First-principles data

Crystal; System; Method; Remark; Shift of the local bands in cation layer 1 caused by the defect, measured from the Fermi energy [eV]; Shift of the local bands in cation layer 2 caused by the defect, measured from the Fermi energy [eV]; Shift of the local bands in cation layer 3 caused by the defect, measured from the Fermi energy [eV]; Shift of the local bands in cation layer 4 caused by the defect, measured from the Fermi energy [eV]; Shift of the local bands in cation layer 5 caused by the defect, measured from the Fermi energy [eV]; Shift of the local bands in cation layer 6 caused by the defect, measured from the Fermi energy [eV]
ferroelectric Pca2_1 Hf0.5Zr0.5O2(001) film sandwiched between Mo(110) electrodes under short-circuit conditions; 8 cation planes thick, ordered alloy, bcc Mo strained to fit the film, abrupt single-domain model, polarization counted from cubic fluorite, polarized from bottom to top, with one added H atom between cation planes 2 and 3 from the bottom, one per 79 Å², neutral cell, planes counted from the interface that the polarization points away from; r2SCAN+rVV10; not checked against measurements; -0.13; -0.28; -0.23; -0.20; -0.13; -0.09